DFT results

1. amorphous In-Zn oxide (In:Zn = 1:5), Zn atom (bonded to 3 O and 1 H; to 4 O without the defect; 1.72 Å from the defect) at an O vacancy holding one H (charge +1; as H on metal; the missing O was bonded to 1 In and 3 Zn; nearest metals Zn at 2.0 Å, Zn at 2.2 Å, In at 2.6 Å, Zn at 2.7 Å and Zn at 3.2 Å): r2SCAN (remark: not checked against measurements; a learned potential made the glass; without the cell's charged background, about 0.2 eV higher per unit of positive charge; with the core hole its sign may differ) Zn 1s binding energy shift in the initial-state approximation, relative to the Zn mean in the pristine film 0.60 eV, initial-state ΔBE(Zn 1s) vs. the same atom without the defect 0.45 eV
2. amorphous GaZnO_x (Ga/Zn = 1/5), Zn atom (bonded to 4 O; 3.62 Å from the defect) at interstitial H (charge -1; as a hydroxyl; nearest metals Zn at 2.3 Å, Zn at 2.4 Å, Zn at 2.6 Å, Ga at 2.6 Å and Zn at 2.6 Å): r2SCAN (remark: not checked against measurements; a learned potential made the glass; metals trap two of the electrons, and in HSE06 such forms are almost never as stable as charge +1; includes a lasting rearrangement of the glass; without the cell's charged background, about 0.2 eV higher per unit of positive charge; with the core hole its sign may differ) Zn 1s binding energy shift in the initial-state approximation, relative to the Zn mean in the pristine film -0.18 eV, initial-state ΔBE(Zn 1s) vs. the same atom without the defect 0.05 eV
3. amorphous 2:1:3 indium-gallium-zinc oxide, Zn atom (bonded to 4 O; 3.93 Å from the defect) at two interstitial H from a split H2 (charge 0; as one H on metal and a hydroxyl; the metals nearest to either H are Zn at 1.7 Å, Zn at 1.8 Å, Zn at 2.2 Å, In at 2.6 Å and In at 2.8 Å): r2SCAN (remark: not checked against measurements; a learned potential made the glass; with the core hole its sign may differ) Zn 1s binding energy shift in the initial-state approximation, relative to the Zn mean in the pristine film 0.12 eV, initial-state ΔBE(Zn 1s) vs. the same atom without the defect -0.02 eV
4. amorphous In-Zn oxide (In:Zn = 1:3), Zn atom (bonded to 5 O; to 4 O without the defect; 3.71 Å from the defect) at an O vacancy with one H 3.0 Å away (charge -1; as H on metal; the missing O was bonded to 1 In and 3 Zn; the metals nearest to the vacant site are Zn at 1.4 Å, Zn at 1.5 Å, In at 2.1 Å, Zn at 2.5 Å and Zn at 3.2 Å): r2SCAN (remark: not checked against measurements; a learned potential made the glass; it may ionize in a larger cell; metals trap two of the electrons, and in HSE06 such forms are almost never as stable as charge +1; without the cell's charged background, about 0.2 eV higher per unit of positive charge; with the core hole its sign may differ) Zn 1s binding energy shift in the initial-state approximation, relative to the Zn mean in the pristine film -0.10 eV, initial-state ΔBE(Zn 1s) vs. the same atom without the defect -0.09 eV
5. amorphous 3:1:2 indium-gallium-zinc oxide, Zn atom (bonded to 4 O; 3.71 Å from the defect) at an O vacancy with one H 4.0 Å away (charge -1; as H on metal; the missing O was bonded to 2 In and 2 Zn; the metals nearest to the vacant site are In at 1.3 Å, In at 1.7 Å, In at 2.8 Å, Zn at 3.8 Å and Ga at 3.8 Å): r2SCAN (remark: not checked against measurements; a learned potential made the glass; metals trap two of the electrons, and in HSE06 such forms are almost never as stable as charge +1; without the cell's charged background, about 0.2 eV higher per unit of positive charge; with the core hole its sign may differ) Zn 1s binding energy shift in the initial-state approximation, relative to the Zn mean in the pristine film 0.23 eV, initial-state ΔBE(Zn 1s) vs. the same atom without the defect 0.19 eV
6. amorphous GaZnO_x (Ga/Zn = 1/2), Zn atom (bonded to 4 O; 2.44 Å from the defect) at interstitial H (charge -1; as H on metal; nearest metals Zn at 1.6 Å, Zn at 2.0 Å, Zn at 2.4 Å, Ga at 2.5 Å and Ga at 2.9 Å): r2SCAN (remark: not checked against measurements; a learned potential made the glass; usually not the lowest form at this charge; includes a lasting rearrangement of the glass; without the cell's charged background, about 0.2 eV higher per unit of positive charge; with the core hole its sign may differ) Zn 1s binding energy shift in the initial-state approximation, relative to the Zn mean in the pristine film 0.12 eV, initial-state ΔBE(Zn 1s) vs. the same atom without the defect 0.28 eV
7. InGaZnO₄ (amorphous, quench rate = 270 K/ps), Zn atom (bonded to 4 O; 1.96 Å from the defect) at an O vacancy with one H 2.1 Å away (charge -1; as H on metal; the missing O was bonded to 1 Ga and 3 Zn; the metals nearest to the vacant site are Ga at 1.7 Å, Zn at 1.8 Å, Zn at 2.0 Å, Zn at 2.6 Å and Zn at 2.7 Å): r2SCAN (remark: not checked against measurements; a learned potential made the glass; it may ionize in a larger cell; metals trap two of the electrons, and in HSE06 such forms are almost never as stable as charge +1; includes a lasting rearrangement of the glass; without the cell's charged background, about 0.2 eV higher per unit of positive charge; with the core hole its sign may differ) Zn 1s binding energy shift in the initial-state approximation, relative to the Zn mean in the pristine film -0.06 eV, initial-state ΔBE(Zn 1s) vs. the same atom without the defect 0.11 eV
8. amorphous 5:1:6 indium-gallium-zinc oxide, Zn atom (bonded to 4 O; 3.77 Å from the defect) at an O vacancy holding two H (charge +2; as one H on metal and a hydroxyl; the missing O was bonded to 4 Zn; nearest metals Zn at 1.9 Å, Zn at 1.9 Å, Zn at 2.0 Å, Zn at 2.0 Å and Ga at 3.6 Å): r2SCAN (remark: not checked against measurements; a learned potential made the glass; without the cell's charged background, about 0.2 eV higher per unit of positive charge; with the core hole its sign may differ) Zn 1s binding energy shift in the initial-state approximation, relative to the Zn mean in the pristine film -0.28 eV, initial-state ΔBE(Zn 1s) vs. the same atom without the defect -0.04 eV
9. amorphous In-Ga-Zn oxide (In:Ga:Zn = 2:1:2), Zn atom (bonded to 4 O; 2.61 Å from the defect) at an O vacancy (charge 0; the missing O was bonded to 2 In and 1 Zn; nearest metals In at 1.9 Å, Zn at 2.3 Å, Zn at 2.6 Å, In at 2.7 Å and Zn at 3.2 Å): r2SCAN (remark: not checked against measurements; a learned potential made the glass; it may ionize in a larger cell; with the core hole its sign may differ) Zn 1s binding energy shift in the initial-state approximation, relative to the Zn mean in the pristine film 0.22 eV, initial-state ΔBE(Zn 1s) vs. the same atom without the defect -0.04 eV
10. amorphous InZnO_x (In/Zn = 2/1), Zn atom (bonded to 3 O; to 4 O without the defect; 3.73 Å from the defect) at interstitial H (charge -1; as a hydroxyl; nearest metals In at 2.4 Å, In at 2.7 Å, In at 2.7 Å, In at 2.8 Å and Zn at 2.8 Å): r2SCAN (remark: not checked against measurements; a learned potential made the glass; the structure isn't a minimum in HSE06; it may ionize in a larger cell; metals trap two of the electrons, and in HSE06 such forms are almost never as stable as charge +1; without the cell's charged background, about 0.2 eV higher per unit of positive charge; with the core hole its sign may differ) Zn 1s binding energy shift in the initial-state approximation, relative to the Zn mean in the pristine film 0.63 eV, initial-state ΔBE(Zn 1s) vs. the same atom without the defect 0.83 eV
11. amorphous In-Zn oxide (In:Zn = 1:2), Zn atom (bonded to 5 O; to 4 O without the defect; 3.01 Å from the defect) at an O vacancy (charge +2; the missing O was bonded to 2 In and 2 Zn; nearest metals Zn at 1.9 Å, In at 1.9 Å, Zn at 2.0 Å, In at 2.5 Å and Zn at 3.0 Å): r2SCAN (remark: not checked against measurements; a learned potential made the glass; without the cell's charged background, about 0.2 eV higher per unit of positive charge; with the core hole its sign may differ) Zn 1s binding energy shift in the initial-state approximation, relative to the Zn mean in the pristine film -0.15 eV, initial-state ΔBE(Zn 1s) vs. the same atom without the defect -0.31 eV
12. amorphous 1:3:6 indium-gallium-zinc oxide, Zn atom (bonded to 4 O; 3.08 Å from the defect) at interstitial H (charge -1; as a hydroxyl; nearest metals Zn at 2.3 Å, Zn at 2.4 Å, Ga at 2.6 Å, Zn at 2.6 Å and In at 3.0 Å): r2SCAN (remark: not checked against measurements; a learned potential made the glass; metals trap two of the electrons, and in HSE06 such forms are almost never as stable as charge +1; includes a lasting rearrangement of the glass; without the cell's charged background, about 0.2 eV higher per unit of positive charge; with the core hole its sign may differ) Zn 1s binding energy shift in the initial-state approximation, relative to the Zn mean in the pristine film -0.32 eV, initial-state ΔBE(Zn 1s) vs. the same atom without the defect -0.45 eV
13. amorphous GaZnO_x (Ga/Zn = 2/1), Zn atom (bonded to 3 O; 3.65 Å from the defect) at an O vacancy (charge +2; the missing O was bonded to 2 Ga and 1 Zn; nearest metals Zn at 1.8 Å, Ga at 2.1 Å, Ga at 2.6 Å, Zn at 3.0 Å and Ga at 3.3 Å): r2SCAN (remark: not checked against measurements; a learned potential made the glass; without the cell's charged background, about 0.2 eV higher per unit of positive charge; with the core hole its sign may differ) Zn 1s binding energy shift in the initial-state approximation, relative to the Zn mean in the pristine film 0.26 eV, initial-state ΔBE(Zn 1s) vs. the same atom without the defect -0.08 eV
14. amorphous 1:2:1 indium-gallium-zinc oxide, Zn atom (bonded to 5 O; to 6 O without the defect; 2.64 Å from the defect) at an O vacancy holding one H (charge +1; as H on metal; the missing O was bonded to 2 Ga and 1 Zn; nearest metals Ga at 1.6 Å, Zn at 2.6 Å, Ga at 2.7 Å, Ga at 2.9 Å and Ga at 3.1 Å): r2SCAN (remark: not checked against measurements; a learned potential made the glass; without the cell's charged background, about 0.2 eV higher per unit of positive charge; with the core hole its sign may differ) Zn 1s binding energy shift in the initial-state approximation, relative to the Zn mean in the pristine film 0.10 eV, initial-state ΔBE(Zn 1s) vs. the same atom without the defect 0.09 eV
15. amorphous 5:1:3 indium-gallium-zinc oxide, Zn atom (bonded to 4 O; 2.42 Å from the defect) at interstitial H (charge -1; as a hydroxyl; nearest metals Ga at 2.3 Å, Zn at 2.4 Å, In at 2.7 Å, Zn at 2.8 Å and In at 2.9 Å): r2SCAN (remark: not checked against measurements; a learned potential made the glass; it may ionize in a larger cell; metals trap two of the electrons, and in HSE06 such forms are almost never as stable as charge +1; includes a lasting rearrangement of the glass; without the cell's charged background, about 0.2 eV higher per unit of positive charge; with the core hole its sign may differ) Zn 1s binding energy shift in the initial-state approximation, relative to the Zn mean in the pristine film 0.15 eV, initial-state ΔBE(Zn 1s) vs. the same atom without the defect 0.22 eV
16. amorphous 2:3:1 indium-gallium-zinc oxide, Zn atom (bonded to 4 O; 3.90 Å from the defect) at interstitial H (charge -1; as a hydroxyl; nearest metals Zn at 2.4 Å, Ga at 2.6 Å, In at 2.7 Å, In at 2.8 Å and Ga at 3.0 Å): r2SCAN (remark: not checked against measurements; a learned potential made the glass; it may ionize in a larger cell; metals trap two of the electrons, and in HSE06 such forms are almost never as stable as charge +1; without the cell's charged background, about 0.2 eV higher per unit of positive charge; with the core hole its sign may differ) Zn 1s binding energy shift in the initial-state approximation, relative to the Zn mean in the pristine film -0.08 eV, initial-state ΔBE(Zn 1s) vs. the same atom without the defect -0.22 eV